Simulation summary

Q: What does DFT (PBEsol) give for HfMoO5 (Pmn21) (under 4 GPa)?
A: The V/N is 14 Å^3/atom.

Q: What does SCAN give for Na4Br3Cl (Pm-3m)?
A: The V/N is 25 Å^3/atom.

Q: What does PET-OMAD-S (machine-learned potential) give for PdAuAgSn (R-3m) (at 5 GPa)?
A: The V/N is 17 Å^3/atom.

Q: What does PET-OMat-S (machine-learned potential) give for NbTi3Si4 (Pmmm) (+0.5% biaxial strain in the (001) plane)?
A: The V/N is 15 Å^3/atom.

Task: estimate the GFN1-xTB (tight binding) result for PbSi3C2Ge2 (Pmm2).
Answer: V/N 19 Å^3/atom

Task: estimate the DFT (r2SCAN) result for Hf2Ti2CN3 (R3m).
Answer: V/N 11 Å^3/atom

Q: What does GFN1-xTB (tight binding) give for ordered Ge0.3Si0.7 (Imm2) ((001) biaxial strain, ε = +1.5%)?
A: The V/N is 23 Å^3/atom.

Q: What does DFT (LDA) give for GaB2P3 (P3m1)?
A: The V/N is 14 Å^3/atom.